amorphous As48Si11.5Se21.5Te19 by r2SCAN+D3 (remark: a learned potential made the glass) => energy of formation -0.00150 eV/atom
amorphous SiO2-Al2O3 (molar ratio 74.2:25.8) by HSE (remark: a learned potential made the glass) => computed gap with tail states 5.83 eV
amorphous Zn46Sn23Al17W14 oxide by r²SCAN (remark: a learned potential made the glass) => total dielectric constant (electronic + ionic) 13.7
amorphous Si0.58Mg0.33Y0.09O1.18N0.3 by r²SCAN (remark: a learned potential made the glass) => total dielectric constant (electronic + ionic) 8.74